PbCdOCl$_{2}$ in P2$_{1}$/c, #14, neutral cadmium on the lead site, calculated in a cell of 40 atoms by M06-SX → calculated widest gap near the Fermi level 4.155 eV, calculated gap between filled and empty levels 4.155 eV
hafnium telluride (HfTe$_{5}$) in Cm, #8, ultrathin sheet, 1 monolayer by LDA → energy of formation -0.4 eV/atom
hafnium zirconium niobium nitride (Hf$_{2}$ZrNbN$_{4}$) in P$\bar{6}$m2, #187, zirconium-site tungsten, 1/4 substitution by r2SCAN-L → density of states within about 0.4 eV of the Fermi level 0.360 states/eV per atom
Ca-Au-Zn compound Ca$_{2}$Au$_{3}$Zn$_{6}$ in P31m, #157 by r²SCAN → lattice constant a 7.714 Å, lattice constant c 4.106 Å
Sr-Au-In compound Sr$_{3}$Au$_{2}$In$_{7}$ in C2/m, #12, indium-site gallium (7-fold site), 1/21 substitution by GGA-PBEsol → density of states within about 0.4 eV of the Fermi level 0.415 states/eV per atom
Ag4GeSb3Te8 in R-3m, neutral Ag vacancy (site 1 of 2), 32-atom cell, from the pure elements by r2SCAN+SOC (remark: doubtful: it includes the strain energy of another functional's geometry) → defect formation energy 0.1 eV
Ta-Nb-Ru-Co compound TaNbRu$_{5}$Co in P4/mmm, #123 by HISS → density of states within about 0.4 eV of the Fermi level 0.773 states/eV per atom
Rb2SbF5 in Cmcm, (001) surface, 13.6 Å film by r²SCAN → electron affinity 1.4 eV
scandium bismuth telluride (Sc$_{5}$Bi$_{4}$Te) in I4/m, #87, (100) surface, 9.3 Å thin film by r2SCAN+SOC → density of states within about 0.2 eV of the Fermi level 0.420 states/eV per atom
calcium platinum palladium silicide (Ca$_{2}$PtPd$_{3}$Si$_{4}$) in P$\bar{4}$m2, #115, neutral platinum on the palladium site (5-fold site), calculated in a cell of 40 atoms by WC → density of states within about 0.4 eV of the Fermi level 0.458 states/eV per atom
La3Rh9P2 in P-3m1, S substituting for P, 1 in 4 by optB88-vdW → density of states within about 0.4 eV of the Fermi level 0.601 states/eV per atom
L-Mg$_{2}$NF(110) surface, 5.9 Å thin film by HSEsol → electron affinity 2.6 eV
scandium manganese iridium germanide (Sc$_{3}$Mn$_{2}$IrGe$_{3}$) in Amm2, #38 by BLYP → net moment 0.6 μB/atom
Zr-Pt-Cu-Al compound Zr$_{3}$PtCu$_{2}$Al$_{3}$ in P$\bar{6}$2m, #189, (10$\bar{1}$0) surface, 5.7 Å thin film by HSE → work function 3.2 eV
ordered InP$_{0.8}$Sb$_{0.2}$ in Cm, #8, neutral antimony on the indium site (site 4 of 5), 30-atom supercell, referenced to the pure elements by HSE (remark: doubtful: it includes the strain energy of another functional's geometry) → defect formation energy 2.2 eV
Ag6Cu in Immm by r²SCAN (remark: doubtful: a reported test of magnetic order or of stability may not show what is said of it) → energy of formation 0.1 eV/atom
Y3IrCuNiAl3 in P-6 by SCAN (remark: doubtful: it includes the strain energy of another functional's geometry) → energy of formation -0.8 eV/atom
Ta3Sn in Pm-3n, Si substituting for Sn, 1 in 8 by GGA-PBEsol → substitution energy -0.9 eV
Sr-Ca-Zn-Ga compound SrCa$_{2}$Zn$_{2}$Ga$_{2}$ in R$\bar{3}$m, #166, (11$\bar{2}$0) surface, 6.7 Å thin film by HSE → calculated band gap 0.0 eV
titanium indium gallium oxide (Ti$_{6}$InGaO$_{2}$) in Amm2, #38 by r²SCAN → density of states within about 0.4 eV of the Fermi level 0.628 states/eV per atom, energy of mixing from Ti3GaO and Ti3InO in the Cmcm structure 12.47 meV/atom
IrRh8 in I4/mmm, (001) surface, 7.6 Å film by HSE → work function 5.3 eV
lanthanum iron oxide (LaFeO$_{3}$) in R$\bar{3}$c, #167, (11$\bar{2}$0) surface, 8.2 Å thin film by r²SCAN → calculated band gap 0.0 eV
FeBi2SnO6 in P21/c, (010) surface, 6.0 Å film by GGA-PBEsol → largest spin moment on one atom 3.316 μB
Ta-Cu-Al compound Ta$_{2}$CuAl$_{5}$ in P4/mmm, #123, neutral aluminum vacancy (next to 8 Al and 4 Ta), calculated in a cell of 32 atoms by GGA-PBEsol → density of states within about 0.4 eV of the Fermi level 0.724 states/eV per atom
Sc6IrAg5 in Immm, neutral Ir-on-Sc antisite (next to 6 Ag, 2 Ir and 6 Sc), 24-atom cell by r²SCAN → mean outward shift of the defect site's first shell of neighbours 0.031 Å, largest shift of a host atom 1.056 Å
ordered In$_{0.75}$Ga$_{0.25}$Sb in I$\bar{4}$2m, #121, gallium-site boron, 1/4 substitution by HISS → calculated widest gap near the Fermi level 0.789 eV, calculated gap between filled and empty levels 0.789 eV
YSnSe$_{2}$O in P4/nmm, #129, neutral selenium vacancy (4-fold site), 30-atom supercell, referenced to the pure elements by LDA (remark: doubtful: it includes the strain energy of another functional's geometry) → defect formation energy 1.3 eV
WPt2Ni2 in C2/m, neutral Ni vacancy, 30-atom cell by r²SCAN → mean outward shift of the defect site's first shell of neighbours -0.018 Å, largest shift of a host atom 0.089 Å
RbC$_{2}$O$_{2}$ in P$\bar{1}$, #2, carbon-site nitrogen, 1/12 substitution by SOGGA11 (remark: doubtful: it includes the strain energy of another functional's geometry) → substitution energy 2.3 eV
Zr-Pt-Pd-Ga compound Zr$_{2}$PtPdGa$_{2}$ in P$\bar{6}$m2, #187 by LDA → density of states within about 0.2 eV of the Fermi level 0.619 states/eV per atom
CoAgCu5 in R3m by MACE-MPA-0 (machine-learned potential) → energy of formation 0.1 eV/atom
AuHf2N in P63/mmc, #194, substitutional silver on the gold site, 1 in 8 by r2SCAN+D3(BJ)-ATM+SOC (remark: doubtful: it includes the strain energy of another functional's geometry) → substitution energy 1.1 eV